DFT results

Calculations on CuIn$_{2}$PSe$_{2}$ [I-4m2, no. 119] (at a pressure of 4 GPa) with DFT (r2SCAN) (remark: doubtful) yield a lowest ω$_{opt}$(Γ) (< 0 if imaginary) of 43.65 1/cm. Calculations on Na$_{2}$P$_{2}$Th [P-3m1, no. 164] with hybrid DFT (HSE06) yield a computed bandgap of 2.0 eV. Calculations on Br$_{2}$Pb$_{2}$Se [R-3m, no. 166] with rVV10 (remark: without LO-TO splitting) yield a highest phonon wavenumber at q = 0 (without LO–TO splitting) of 137 1/cm. With MVS, we obtain for Hf2N2Te [Immm] a computed minimum vertical band gap of 1.539 eV. Calculations on CoPd5 [P-62m] (+0.75% biaxial strain in the (10-10) plane) with MEAM (force field) yield an average volume per atom of 14 Å³/atom. Calculations on GeHgIn$_{2}$Sr [I4mm, no. 107] (-0.8% biaxial strain parallel to (110)) with DFT-PBEsol yield a computed bandgap of 0.0 eV. With MACE-MPA-0 (machine-learned potential), we obtain for BiK$_{2}$Na [P6$_{3}$/mmc, no. 194] (under biaxial strain of -3% in the (0001) plane, other dimensions fixed) a lowest ω$_{opt}$(Γ) (< 0 if imaginary) of 31.96 1/cm. With DFT (r2SCAN), we obtain for chalcopyrite As$_{2}$SnZn [I-42d, no. 122] ([001] axis strained uniaxially by -1.6%) (remark: without LO-TO splitting) a highest phonon wavenumber at q = 0 (without LO–TO splitting) of 237 1/cm. Calculations on C$_{2}$SiTi [P3m1, no. 156] with DFT (LDA) yield an elastic modulus C$_{13}$ of 144.4 GPa, an elastic modulus C$_{33}$ of 192.0 GPa, an elastic modulus C$_{44}$ of 73.35 GPa, a ν$_{VRH}$ of 0.315, a polycrystalline P-wave velocity of 8.918 km s⁻¹ and a shear sound speed (polycrystalline) of 4.635 km s⁻¹. With DFT (r2SCAN), we obtain for Ga$_{2}$Ni$_{4}$ScZr [P-6m2, no. 187] an E$_{f}$ of -0.6 eV atom⁻¹. With DFT-PBEsol, we obtain for AsCaRu [P-6m2, no. 187] a bulk modulus B of 85 GPa. Calculations on AlGaInN$_{3}$ [Cm, no. 8] with DFT-PBEsol yield a computed minimum vertical band gap of 1.242 eV.